DFT results

AM05+U run on ordered Cd₀.₈Hg₀.₂S₀.₈Te₀.₂ in No. 119 (remark: doubtful: the gap is so narrow that the bands may be inverted) finished: electron band mass = 0.06 m_0
GLLB-SC run on ordered Cd₀.₅Hg₀.₂₅Zn₀.₂₅Se in No. 25 finished: electron band mass = 0.06 m_0
vdW-DF-cx run on ordered MgGeP₀.₅As₁.₅ in No. 5 finished: electron band mass = 0.08 m_0
HISS run on InGa3Al4P8 in R3m finished: electron band mass = 0.34 m_0
DFT (r2SCAN) run on ordered KNaS₀.₅Te₀.₅ in No. 99 finished: electron band mass = 0.29 m_0
hybrid DFT (HSE06) run on KCaYF₆ in No. 174 finished: electron band mass = 0.62 m_0
DFT (r2SCAN) run on Ti₂Si₃C₅ in No. 160 (remark: doubtful) finished: electron band mass = 0.98 m_0
SCAN run on NaBeAs in No. 129 (remark: doubtful) finished: electron band mass = 0.36 m_0
DFT (r2SCAN) run on ordered Zn₀.₂₅Cd₀.₇₅S₀.₂₅Te₀.₇₅ in No. 160 finished: electron band mass = 0.11 m_0
DFT (PBEsol) run on CsSrBiBr₆ in No. 149 finished: electron band mass = 1.02 m_0
DFT-LDA run on BeZn3S2Se2 in Amm2 finished: electron band mass = 0.20 m_0
DFT (PBEsol) run on KLi₂SbSeS₃ in No. 8 finished: electron band mass = 0.60 m_0
DFT (PBEsol) run on NaAg₂TlCl₆ in No. 146 finished: electron band mass = 0.46 m_0
DFT (r2SCAN) run on ordered Mg₀.₂₅Zn₀.₇₅F₂ in No. 71 finished: electron band mass = 0.48 m_0
r²SCAN+D3(BJ) run on KTl₂TaSe₄ in No. 121 (remark: doubtful) finished: electron band mass = 1.06 m_0
DFT (r2SCAN) run on CsLiSe in No. 129 (remark: doubtful) finished: electron band mass = 0.65 m_0
DFT (r2SCAN) run on BaSrSn in No. 129 finished: electron band mass = 0.12 m_0
TASK run on Ba₂CaCl₆ in No. 189 finished: electron band mass = 0.62 m_0
DFT (r2SCAN) run on Al2AsBi in C222 finished: electron band mass = 0.09 m_0
DFT (PBEsol) run on Li₃Au₃HF₅ in No. 8 finished: electron band mass = 1.15 m_0
DFT (PBEsol) run on Na₂PoI₆ in No. 87 finished: electron band mass = 0.62 m_0
DFT (r2SCAN) run on KPbTlBr₆ in No. 149 finished: electron band mass = 0.95 m_0
DFT (PBEsol) run on CdTiTeO6 in P312 finished: electron band mass = 0.43 m_0
LDA (VWN) run on Sr2BiSbO6 in R-3 finished: electron band mass = 0.48 m_0